Computed values

Ta2O5 (Cmmm), (010) surface, 19.5 Å film by PBEsol => surface energy 0.8 J/m²
CrCoCu (Imm2), (010) surface, 8.7 Å film by LDA (remark: doubtful: it includes the strain energy of another functional's geometry) => surface energy 3.4 J/m²
hexagonal TaPbSe2 (11-20) surface (P-6m2), 10.2 Å film by LDA => surface energy 1.1 J/m²
rhombohedral ordered GaP0.6As0.4 (11-20) surface (R3m), 7.9 Å film by PBE => surface energy 0.6 J/m²
trigonal IrCoNiSi6 (11-20) surface (P3m1), 3.9 Å film by PET-OMat-S (machine-learned potential) => surface energy 1.3 J/m²
rhombohedral Sb (R-3m), (0001) surface, 7.4 Å film by LDA (remark: doubtful: it includes the strain energy of another functional's geometry) => surface energy 0.4 J/m²
orthorhombic ordered Ge0.5Si0.5O2 (110) surface (C2221), 5.0 Å film by MACE-MPA-0 (machine-learned potential) => surface energy 0.6 J/m²
Ca2PbO4 (Pbam), (010) surface, 14.9 Å film by PET-OMAD-S (machine-learned potential) => surface energy 1.1 J/m²
Co (Fm-3m), (110) surface, 3.7 Å film by PBEsol => surface energy 2.9 J/m² [experimental value: Co (Fm-3m): mean surface energy 2.282 J/m² (high temperature, near melting point)]
FePtNi (P3m1), (11-20) surface, 6.7 Å film by SevenNet-l3i5 (machine-learned potential) => surface energy 1.4 J/m²
Te2Se (C2), (100) surface, 7.2 Å film by PBEsol => surface energy 0.2 J/m²
hcp rhodium (0001) surface, 10.8 Å film by MACE-MPA-0 (machine-learned potential) => surface energy 1.8 J/m²
hexagonal Pd6GeSi2 (10-10) surface (P-62m), 17.0 Å film by PET-OMat-S (machine-learned potential) => surface energy 1.3 J/m²
hexagonal MgLiP (10-10) surface (P-62m), 22.7 Å film by PBEsol (remark: doubtful: it includes the strain energy of another functional's geometry) => surface energy 1.1 J/m²
chalcopyrite lithium gallium selenide (110) surface, 6.2 Å film by vdW-DF2 (remark: doubtful: it includes the strain energy of another functional's geometry) => surface energy 0.5 J/m²
tetragonal Ca2Au2Pb (100) surface (P4/mbm), 11.9 Å film by PET-OMat-S (machine-learned potential) => surface energy 0.7 J/m²